| formula | symmetry | system | theory | remark | result |
|---|---|---|---|---|---|
| MgAg2GeSe4 | I-4 | +1.6% uniaxial strain along [100], other dimensions held | PET-MAD-S 1.6 (machine-learned potential) | - | frequency of the lowest Γ-point optical mode (negative values denote imaginary frequencies) 25.23 1/cm |
| Cu₃Si | P6₃/mmc, No. 194 | - | DFT-r2SCAN | - | V/N 11.7 Å³/atom |
| NiCo₅ | P2/m, No. 10 | - | PBEsol+DMFT | - | highest long-lived on-site d-electron moment in the paramagnetic (PM) phase 0.863 μ_B; largest instantaneous d-shell magnetic moment 1.637 μ_B; quasiparticle mass enhancement 1/Z 2.317 |
| GaAl₄N₂P₃ | I4̄m2, No. 119 | - | SG4 | - | formation enthalpy -0.58 eV per atom |
| CaMnCl₆ | C2, No. 5 | - | rVV10 | - | largest atomic spin magnetic moment 2.791 μ_B |
| Cs₂CaMgP₂ | P4̄m2, No. 115 | - | mTASK | - | reciprocal of the direction-averaged inverse hole effective mass 2.304 m₀ |
| Te | R-3 | at 1 GPa | PET-OMAD-S (machine-learned potential) | - | frequency of the lowest Γ-point optical mode (negative values denote imaginary frequencies) 68.30 1/cm |
| CsAg₃Br₄ | Pm3̄m, No. 221 | - | WC | doubtful: it includes the strain energy of another functional's geometry | mixing enthalpy with respect to Fm3̄m AgBr and Fm3̄m CsBr 276.8 meV per atom |
| Cu₂SiSeTe₂ | Cmc2₁, No. 36 | - | DFT-PBEsol | - | Voigt–Reuss–Hill shear modulus 27.31 GPa; E_Hill 71.86 GPa; νH 0.316; vL (polycrystal) 4.201 km/s; isotropic aggregate VS 2.180 km/s |
| Ba₃Sr₃SSe₃Te₂ | Cm, No. 8 | - | DFT-PBEsol | - | bulk modulus K 40 GPa |
| MnSi₂ | P6₄22, No. 181 | - | optPBE-vdW | - | computed bandgap 0.00 eV |
| KNaLiVTe₄ | I4̄, No. 82 | - | DFT-HSE06 | - | V/N 34.6 Å³/atom |
| CuHg₂InTe₄ | Cm, No. 8 | - | DFT-HSE06 | - | computed minimum vertical band gap 0.397 eV |
| Sn₃GeS₂Se₆ | P3m1, No. 156 | -1.6% biaxial strain in the (0001) plane | r²SCANh | - | computed minimum vertical band gap 1.089 eV |
| Zn₄TeSe₃ | Cm, No. 8 | - | DFT-PBEsol | - | computed bandgap 1.05 eV |
| SiGe₃O₈ | P1, No. 1 | - | DFT-r2SCAN | - | mean electronic dielectric constant ε∞ 2.476; polarization-averaged long-wavelength refractive index 1.574 |